Simulation summary

TbRuSi (Pnma) by DFT-r2SCAN → mean Bader charge (Tb) 1.47 e, mean Bader charge (Ru) -1.19 e, mean Bader charge (Si) -0.28 e
InCrAsO6 (P42nm) by r2SCAN+U → mean Bader charge (In) 2.05 e, mean Bader charge (Cr) 2.10 e, mean Bader charge (As) 2.89 e, mean Bader charge (O) -1.17 e
Sr2OsN4 (P21/m, #11) by DFT-r2SCAN → mean Bader charge (Sr) 1.57 e, mean Bader charge (Os) 1.95 e, mean Bader charge (N) -1.27 e
CoCl2·H2O (Pna21, #33) by r2SCAN+U+rVV10 → mean Bader charge (Co) 1.32 e, mean Bader charge (O) -1.24 e, mean Bader charge (H) 0.63 e, mean Bader charge (Cl) -0.67 e
MgCo2P (Pnma, #62) by DFT-r2SCAN → mean Bader charge (Mg) 1.62 e, mean Bader charge (Co) -0.27 e, mean Bader charge (P) -1.09 e
CdInSbTe (R3m, #160) by r2SCAN+rVV10 → mean Bader charge (Cd) 0.53 e, mean Bader charge (In) 0.60 e, mean Bader charge (Sb) -0.51 e, mean Bader charge (Te) -0.62 e
Tl2CuCrBr6 (Fm-3m, #225) by r2SCAN+U+rVV10 → mean Bader charge (Tl) 0.75 e, mean Bader charge (Cu) 0.71 e, mean Bader charge (Cr) 1.43 e, mean Bader charge (Br) -0.61 e
TaHS (P-3m1, #164) by r2SCAN+rVV10 → mean Bader charge (Ta) 1.44 e, mean Bader charge (H) -0.59 e, mean Bader charge (S) -0.85 e
Zr2WPt (P4/mmm, #123) by DFT-r2SCAN → mean Bader charge (Zr) 1.43 e, mean Bader charge (W) -1.21 e, mean Bader charge (Pt) -1.65 e
B2F4 (P21/c) by r2SCAN+rVV10 → mean Bader charge (B) 1.68 e, mean Bader charge (F) -0.84 e
Ru2GaAl (P4/mmm) by DFT-r2SCAN → mean Bader charge (Ru) -1.30 e, mean Bader charge (Ga) 0.53 e, mean Bader charge (Al) 2.07 e
Ba6RhO2 (P-1) by r2SCAN+rVV10 → mean Bader charge (Ba) 0.80 e, mean Bader charge (Rh) -1.85 e, mean Bader charge (O) -1.47 e
Cs3CrCl7 (P21/c, #14) by r2SCAN+U+rVV10 → mean Bader charge (Cs) 0.88 e, mean Bader charge (Cr) 1.75 e, mean Bader charge (Cl) -0.63 e
Ca2RhHfO6 (P21/c, #14) by DFT-r2SCAN → mean Bader charge (Ca) 1.60 e, mean Bader charge (Rh) 1.66 e, mean Bader charge (Hf) 2.64 e, mean Bader charge (O) -1.25 e
HfRuGa (P-62m, #189) by DFT-r2SCAN → mean Bader charge (Hf) 1.63 e, mean Bader charge (Ru) -1.06 e, mean Bader charge (Ga) -0.58 e
Ba3Fe3O8 (Amm2, #38) by r2SCAN+U → mean Bader charge (Ba) 1.58 e, mean Bader charge (Fe) 1.80 e, mean Bader charge (O) -1.27 e
Cr2WF8 (P-1, #2) by r2SCAN+U → mean Bader charge (Cr) 1.64 e, mean Bader charge (W) 2.75 e, mean Bader charge (F) -0.75 e
Ca2Mn2O2SeS (Cm) by DFT-r2SCAN → mean Bader charge (Ca) 1.54 e, mean Bader charge (Mn) 1.27 e, mean Bader charge (O) -1.42 e, mean Bader charge (Se) -1.36 e, mean Bader charge (S) -1.42 e
BaMoO3 (P4/mmm, #123) by r2SCAN+U → mean Bader charge (Ba) 1.58 e, mean Bader charge (Mo) 2.30 e, mean Bader charge (O) -1.29 e
La2MgCoZn (P4/mmm, #123) by DFT-r2SCAN → mean Bader charge (La) 0.96 e, mean Bader charge (Mg) -0.39 e, mean Bader charge (Co) -1.04 e, mean Bader charge (Zn) -0.49 e
Y2FePt4Ge3 (P-4m2, #115) by DFT-r2SCAN → mean Bader charge (Y) 1.83 e, mean Bader charge (Fe) 0.59 e, mean Bader charge (Pt) -1.25 e, mean Bader charge (Ge) 0.25 e
Li2Ni2PtO6 (C2/m, #12) by r2SCAN+U → mean Bader charge (Li) 0.91 e, mean Bader charge (Ni) 1.43 e, mean Bader charge (Pt) 1.60 e, mean Bader charge (O) -1.05 e
RbCrP2Se3S4 (C2) by r2SCAN+rVV10 → mean Bader charge (Rb) 0.85 e, mean Bader charge (Cr) 1.37 e, mean Bader charge (P) 1.14 e, mean Bader charge (Se) -0.41 e, mean Bader charge (S) -0.82 e
Cs2BaPb2S4 (C2/m, #12) by r2SCAN+rVV10 → mean Bader charge (Cs) 0.81 e, mean Bader charge (Ba) 1.44 e, mean Bader charge (Pb) 0.77 e, mean Bader charge (S) -1.15 e
carlfriesite (CaTe3O8) by DFT-r2SCAN → mean Bader charge (Ca) 1.66 e, mean Bader charge (Te) 2.78 e, mean Bader charge (O) -1.25 e
Co2NbGa (P63/mmc, #194) by DFT-r2SCAN → mean Bader charge (Co) -0.61 e, mean Bader charge (Nb) 1.19 e, mean Bader charge (Ga) 0.02 e
Ti5Nb2Pd (I4/mmm, #139) by DFT-r2SCAN → mean Bader charge (Ti) 0.75 e, mean Bader charge (Nb) -0.89 e, mean Bader charge (Pd) -1.99 e
V6GeSb (Pm-3) by DFT-r2SCAN → mean Bader charge (V) 0.46 e, mean Bader charge (Ge) -1.31 e, mean Bader charge (Sb) -1.42 e
CuAuAl2S4 (I-42m) by DFT-r2SCAN → mean Bader charge (Cu) 0.54 e, mean Bader charge (Au) 0.16 e, mean Bader charge (Al) 2.33 e, mean Bader charge (S) -1.34 e
La6SnSe5 (C2/m, #12) by r2SCAN+rVV10 → mean Bader charge (La) 1.55 e, mean Bader charge (Sn) -1.82 e, mean Bader charge (Se) -1.50 e
Pa6P2Te3S (C2/m, #12) by r2SCAN+rVV10 → mean Bader charge (Pa) 1.55 e, mean Bader charge (P) -1.93 e, mean Bader charge (Te) -1.22 e, mean Bader charge (S) -1.77 e
ZrTiPt6 (P4/mmm) by DFT-r2SCAN → mean Bader charge (Zr) 1.96 e, mean Bader charge (Ti) 1.70 e, mean Bader charge (Pt) -0.61 e